crystal, case, method, remark, result
the reaction Ru(CH3C(O)CHC(CH2)O)(acac)* → Ru(acac)* + CH3C(O)CHC(CH2)O* on Ru(0001), acac: acetylacetonate, harmonic transition-state theory on RPBE//rev-vdW-DF2, "the barrier may be too low, as DFT didn't follow the whole path; DFT didn't follow the whole path; an earlier saddle may be higher", "lg(k_fwd/s⁻¹) at 200 °C 2.6; lg(k_fwd/s⁻¹) at 300 °C 4.5; lg(k_fwd/s⁻¹) at 400 °C 5.8; log10(k_rev/s⁻¹) at 300 °C, per site at unit coverages -5.0"
HCl adsorbate on a bare β-Si3N4(10-10) slab, "coverage 0.76 × 10¹⁴ cm⁻², molecular state", RPA@PBEsol//r2SCAN+rVV10, "not checked against measurements; at best metastable, as a reacted form is lower in r2SCAN+rVV10", "energy of adsorption, negative when adsorption is favorable -0.49 eV"
GaN (gallium nitride), "vacancy-Fe pair (V_{N}–Fe_{Ga}), charge +2, spin 2, about Cs symmetry, nucleus: Ga with 3 N at 1.87 to 1.88 Å, 3.66 Å from the atom with the most spin", HSE06, -, ⁶⁹Ga nuclear quadrupole coupling eQV_zz/h 104 MHz; η_EFG 0.04; Voronoi spin population of the atom -0.043 electrons; local s-channel spin population (PAW-sphere projection) 0.001 electrons; local p-channel spin population (PAW-sphere projection) -0.006 electrons; integrated d spin density inside the atomic PAW sphere -0.002 electrons
gaseous Nb(NEt2)2, name: bis(diethylamido)niobium, ωB97M-V//ωB97X-D3(BJ), -, ground-state spin multiplicity (2S + 1) 4
O2_i molecule in a-In-Ga-Zn-O at an In:Ga:Zn atomic ratio of 1:3:2, "E_F = E_CBM, with respect to O2(g), site bordering a void, geometry at charge 0: spin-triplet O2, both O atoms without metal bonds", HISS, "a learned potential made the glass; not checked against measurements, and a related check on crystals missed; without dispersion; one site in one model", "E_form, charge state 0 0.75 eV; E_form, charge state -1 0.00 eV; E_form, charge state -2 -0.81 eV"
"dissociative electron ionisation of an isolated Al(GeH3)Cl2 molecule giving neutral Al(GeH3)Cl, Cl⁺ and 2 outgoing electrons", -, CCSD(T)//ωB97X-D3(BJ), not checked against measurements, "E_th (thermochemical, 0 K) 17.90 eV"
Al(NMe2)3 adsorbed on α-cristobalite SiO2(101) with 4.9 single silanols per nm², "coverage 0.61 per nm², intact", r2SCAN+rVV10, "at best metastable, as a reacted form is lower in r2SCAN+rVV10", slab deformation energy 0.69 eV; E_def(adsorbate) 1.15 eV; interaction energy of the deformed adsorbate and surface -3.43 eV; non-local dispersion part of the adsorption energy -0.48 eV
HfCl4 on chlorinated m-HfO2(-111) with 2.3 on-top and 6.9 bridge-bonded Cl per nm², "coverage 0.76 × 10¹⁴ cm⁻², molecular state", r2SCAN+rVV10, not checked against measurements, "energy of adsorption, negative when adsorption is favorable -0.55 eV"
(2×1)-reconstructed Si(100) with one H on every dimer atom after H→Cl exchange of 3.4 per nm², lateral cell area of 1.18 nm², r2SCAN+rVV10, -, mean net atomic charge (Bader) of added Cl with 1 Si neighbors -0.77 e; mean length of the Cl-Si bonds formed by added Cl with Si coordination number 1 2.070 angstrom
atomic Co adsorbed on Co(0001), -, rev-vdW-DF2, this method missed its lab check, formation energy with solid elemental Co as reference 1.03 eV
a-InGaZnO4 surface at a coverage of 6.9 OH/nm², "band of the Ga-O stretch of OH bonded to Ga (the higher in wavenumber of 2 such; one mode per cell), lateral cell size 1.2 nm²", PBEsol, "such values missed their lab check in r2SCAN+rVV10; one small patch, and a learned potential made the glass", harmonic vibrational frequency 669 cm-1
BH3 on Cu(111), -, optB88-vdW//rev-vdW-DF2, the same calculation in rev-vdW-DF2 missed its lab check, E_ad (negative = bound) -1.28 eV